Calculated properties

WC predicts that Sn2SiGe2 in Cm has a DOS near EF (about ±0.2 eV) of 0.048 states/eV per atom.

r2SCAN+D3(BJ) predicts that V5Se2S2 in C2/m, No. 12 (+3.6% biaxial strain in the (001) plane) has a DOS near EF (about ±0.2 eV) of 0.687 states/eV per atom.